Calculated properties

rev-vdW-DF2 run on reaction Rh(C2H4)2(acac)* → Rh(C2H4)(acac)* + C2H4* on Rh(111) precovered with 10.2 H per nm², 1.57 nm² cell, acac: acetylacetonate (remark: DFT didn't follow the whole path) finished: Rh-C distance in the transition state (breaking bond) = 2.81 Å, magnitude of the transition state's imaginary frequency (rigid slab) = 96 cm-1, net Bader charge on the adsorbate in the transition state = 0.14 e, zero-point correction to the forward barrier = -0.06 eV